First-principles data

Within HSE06 (partly with r²SCAN force constants) + T-matrix and Boltzmann transport, Mn_Mg in B1 MgO (neutral defect with 5 unpaired electrons, concentration 1 × 10²⁰ cm⁻³) (remark: the same calculation in r2SCAN missed its lab check; leaves out scattering by the defect's spin or reorientation) is found to have a lattice thermal conductivity at 200 K of 71.0 W/(m K), a lattice thermal conductivity at 400 K of 34.8 W/(m K) and a lattice thermal conductivity at 600 K of 22.3 W/(m K). Within r²SCAN + T-matrix and Boltzmann transport, P_O in alpha-BeO (-1 charge state, 1 × 10²⁰ defects per cm³, excluding scattering by free carriers, isotropic average) (remark: this method missed its lab check on dopants that give free carriers; the defect's scattering is probably a little low; the change in the bonds probably reaches beyond the atoms calculated) is found to have a lattice thermal conductivity at 200 K of 268 W/(m K), a lattice thermal conductivity at 400 K of 137 W/(m K) and a lattice thermal conductivity at 600 K of 95.6 W/(m K). Within PBEsol (partly with r²SCAN force constants) + T-matrix and Boltzmann transport, La_C in 4H-SiC (4H structure, off-center La_C(h) with charge -1 at 1 × 10²⁰ cm⁻³, phonon scattering by carriers excluded, direction-averaged) (remark: the same calculation in r2SCAN missed its lab check on dopants that give free carriers; the defect's scattering is probably a little low; from a small supercell, whose images affect the defect strongly) is found to have a lattice thermal conductivity at 200 K of 147 W/(m K), a lattice thermal conductivity at 400 K of 84.0 W/(m K) and a lattice thermal conductivity at 600 K of 63.5 W/(m K). Sb on Zn's site in ZnInGaO4 [R3m] (ordered model, charge +3, no free-carrier scattering, 1e20 defects/cm³, averaged over directions) was studied in HSE06 (partly with r²SCAN force constants) + T-matrix and Boltzmann transport (remark: the same calculation in r2SCAN missed its lab check on dopants that give free carriers; the defect's scattering is probably a little low; the real, disordered material conducts heat much less well), where its lattice thermal conductivity at 200 K equals 28.4 W/(m K), its lattice thermal conductivity at 400 K equals 13.8 W/(m K) and its lattice thermal conductivity at 600 K equals 9.30 W/(m K).